DFT results

WSeTe, two-dimensional structure
functional: HSE06
calculated band gap: 2.0 eV

RhCo₃ (space group P2₁/m), -4.5% biaxial strain in the (100) plane, other dimensions held
functional: LDA
net magnetic moment: 0.9 μB per atom